DFT (r2SCAN) gives an O atom (bonded to 2 Ga and 1 Zn; 2.63 Å from the defect) at an O vacancy holding two H (charge 0; as two H on metals; the missing O was bonded to 2 Ga and 1 Zn; nearest metals Ga at 1.7 Å, Ga at 1.9 Å, Zn at 2.0 Å, Zn at 3.8 Å and In at 3.9 Å) in non-crystalline InGaZnO4 (remark: such values missed their lab check; a learned potential made the glass) a ¹⁷O quadrupole coupling constant (C_Q) of 3.37 MHz and a quadrupole asymmetry parameter η of 0.65.

ωB97M-V/C-PCM//B3LYP-D4 predicts that the reaction of HF with GeH(GeH3)2(SiH3) in water to give GeHF(GeH3)(SiH3) and GeH4 (1 M undissociated species in pure water, implicit solvent only) (remark: checked against only a few measurements) has a Gibbs free energy of reaction at 25 °C of -11.3 kJ/mol.

transition-state theory on r²SCAN+rVV10 gives the reaction Ru(EtCp)2 → C14H17Ru* + H* (by C-H scission; Ru(EtCp)2 = bis(ethylcyclopentadienyl)ruthenium) at a full inhibitor layer of pentanenitrile (bound by BuCN → C5H8N* + ½ H2; 2.5 per nm²), less one molecule per cell, on Ru (0001), bare (in-plane cell area 1.57 nm², pressure of the gas 10 Pa) (remark: not checked against measurements; with estimated vibrations) an Ea(from adsorbed state, 250 °C) in the Arrhenius rate law of 0.85 eV, a log₁₀ of the Arrhenius prefactor for the surface reaction starting from the adsorbed state, in s⁻¹, at 250 °C of 13.1, a log10 of the rate constant from the adsorbed state in s⁻¹ at 250 °C of 4.9, a log10 of the reverse rate constant in s⁻¹ at 250 °C of 4.6 and a log10 of the probability of reaction per gas-surface collision at 250 °C of -2.3.

RPA+rSE@PBEsol//r²SCAN+rVV10 predicts that AlCl3 on amorphous SiO2 with 4.1 OH/nm² (intact molecule, surface coverage 0.69 nm^-2) (remark: not checked against measurements; one small patch, and a learned potential made the glass; counts from the monomer, though the vapour can be largely dimers; the surface is metastable, as it has a lower form) has an adsorption energy E_ads (negative = exothermic) of -1.71 eV.

r²SCAN+rVV10 gives an isolated HfO2(111) slab of 5 cation planes constructed from the rhombohedral R3 phase (indexed on a 5.1 × 5.1 × 5.1 Å cell, at -1.5% biaxial strain, bare, faces named by its polarization as cut) (remark: not checked against measurements) a bulk in-plane stress parallel to the 7.03 Å cell axis at the film's strain (negative if compressive) of -6.24 GPa, a normal stress in the film plane at 90° to the 7.03 Å cell edge for bulk material under identical strain (compression negative) of -6.24 GPa and an absolute value of the bulk shear stress τxy at the film's strain (x along the 7.03 Å lattice vector, z along the film normal) of 0.01 GPa.

PBE0-D3(BJ)/SMD//B3LYP-D4 predicts that the cleavage of the Si(OH)F-Si backbond by OH⁻ in water on an edge of the H-capped Si10 cage model of Si(100) (with 3 extra explicit water molecules and 1 M etchant, via an associative route) (remark: this method missed its lab check) has a ΔGRC relative to isolated reactants (T = 25 °C) of -31.6 kJ/mol, a relative Gibbs energy of TS1 (Si-O bond forming and H transfer, 25 °C, separated reactants taken as zero) of 35.3 kJ/mol, a ΔG of the first intermediate (adduct) vs. separated reactants at 25 °C of -26.4 kJ/mol, a G_rel of the second TS (Si–Si bond rupture, 25 °C, zero at the isolated reactants) of -18.5 kJ/mol, a second-intermediate free energy referenced to the free reactants (bond broken, entering group bonded to the centre, 25 °C) of -37.5 kJ/mol and a ΔG(separated reactants → H-transfer TS3) at 25 °C of -28.7 kJ/mol.

HSE06 (partly with r²SCAN force constants) + T-matrix and Boltzmann transport predicts that a Se_Ge center in zinc-blende Ge0.5Si0.5 (ordered model, q = +1, S = 1/2, without phonon-carrier scattering, n_def = 1×10²⁰ cm⁻³) (remark: the same calculation in r2SCAN missed its lab check on dopants that give free carriers; leaves out scattering by the defect's spin or reorientation; from a small supercell, whose images affect the defect strongly; the real, disordered material conducts heat much less well) has a κ_lat at room temperature with boundary scattering (L = 20 nm) of 7.98 W/(m K), a κ_lat at room temperature with boundary scattering (L = 100 nm) of 15.6 W/(m K) and a κ_lat at room temperature with boundary scattering (L = 1000 nm) of 24.7 W/(m K).

DFT (r2SCAN) predicts that chlorine at the Σ11 [1-10](332) symmetrical tilt grain boundary in body-centered cubic molybdenum (interstitial solute, areal density 4.3 nm⁻²) has a shortest chlorine-molybdenum distance of 2.24 Å, a Bader charge of the Cl solute of -0.94 e and a solute-induced expansion normal to the boundary (relative to the clean boundary) of 0.35 Å.

LAK ΔSCF on r²SCAN geometries gives an O atom (bonded to 1 Si at 1.63 Å and 2 Al at 1.78 to 2.00 Å; bonded to the added Si; 3.3 Å into the amorphous Al2O3 from the electrode's outer plane) at Si on Al's site (2.9 Å into the amorphous Al2O3 from the electrode's outer plane) in a stack of amorphous Al2O3 between Mo(110) electrodes with 6.2 more O per nm² (remark: atoms' shifts narrowly missed their lab check; one small model of the interface; the stack has a lower, rebuilt form; includes a wider rearrangement of the stack; the shift's zero is unsure by a few tenths of an eV) a shift in the oxygen 1s core-electron binding energy from its mean between 3 and 5.5 Å from the metal in defect-free amorphous Al2O3 of 1.41 eV.

r²SCAN+rVV10//rev-vdW-DF2 gives the elementary step NH2(ads) + O(ads) → NH(ads) + OH(ads) on θ-CuAl2(001) with Al termination (remark: the same calculation in rev-vdW-DF2 missed its lab check; the saddle has no imaginary mode on a rigid slab) an activation barrier with respect to the separately adsorbed reactants of 1.59 eV.

scalar-relativistic PBE0 predicts that a neutral Si atom interacting with a neutral Cd atom in vacuum (lowest electronic state found, relative to the separated-atom limit) (remark: not checked against measurements) has an E_int at R = 1.8 Å of 3.265 eV, an E_int at R = 2 Å of 0.755 eV, an E_int at R = 2.2 Å of -0.360 eV and an E_int at R = 2.4 Å of -0.768 eV.

r²SCAN ΔSCF on r²SCAN+rVV10 geometries predicts that a surface Si atom (bonded to Cl and 2 Si, and to O of the adsorbate; 1.9 Å below the adsorbate-free surface's top heavy atom; one of 2 alike) beside reacted H2O2 (split into H2O (with no bond to the surface) and O (on Si)) on Cl-covered Si(100)-p(2×1) with all dimers doubly occupied (one Cl per dimer Si) (at a coverage of 0.85/nm²) (remark: other products may be lower) has a Si 2p3/2 core-level binding energy (CLBE, from the surface's pre-adsorption vacuum level, aligned to one measured peak) of 106.60 eV, a Si 2p3/2 CLS relative to the substrate component of 1.67 eV, a Si 2p3/2 CLS in the initial-state approximation, relative to the substrate peak of 1.04 eV and a Si 2p3/2 final-state shift vs. the substrate line of 0.63 eV.

a collision-limit estimate on ωB97M-V//PBE0-D3(BJ) predicts that the gas-phase reaction Ni(PF3)4 → Ni(PF3)3 + PF3 (remark: not checked against measurements) has a log10 of an upper bound on the high-pressure rate constant in s⁻¹ at 200 °C of 6.0, a log10 of an upper bound on the high-pressure rate constant in s⁻¹ at 300 °C of 8.7 and a log10 of an upper bound on the high-pressure rate constant in s⁻¹ at 400 °C of 10.6.

r²SCAN+rVV10 predicts that an Al_Ge center in α-GeSe has a number of unpaired electrons in the +1 charge state of 0.0, a number of unpaired electrons in the 0 charge state of 1, a number of unpaired electrons in the -1 charge state of 0.0 and a μ_Al in the PAW sphere at defect charge state q = 0 of 0.17 μ_B.

transition-state theory on rev-vdW-DF2//r²SCAN+rVV10 predicts that isopropanol adsorbed on a-Al2O3 with a surface OH coverage of 7.2 per nm² (in-plane cell area 1.11 nm², pressure of the gas 10 Pa) (remark: not checked against measurements; one patch of a glass that a learned potential made; the slab has a lower form) has a log10 of the equilibrium fractional coverage by the intact molecule at 250 °C, ignoring reactions of -3.3.

ωB97M-V//r²SCAN+rVV10 predicts that the reaction ZrI3* + F* + HI(g) → ZrI4* + HF(g) at a top Zr atom (originally bonded to 6 F) on β-ZrF4(100) (1.54 nm² cell) (remark: not checked against measurements) has a reaction energy of the ligand's uptake of 1.23 eV.